the Wannier-Mott model (on r2SCAN's masses and permittivity) predicts that verbeekite (PdSe₂) (remark: by the Wannier-Mott model) has a theoretical exciton binding energy Eb accounted for in the optical band gap of 0.00 eV.

the Wannier-Mott model (on r2SCAN's masses and permittivity) gives chalcopyrite MgSnAs₂ (remark: by the Wannier-Mott model) a theoretical exciton binding energy Eb accounted for in the optical band gap of 0.01 eV.